Ag2CuIn2 [C2/m] was studied in WC, where its density of states within about 0.2 eV of the Fermi energy equals 0.295 states/eV per atom.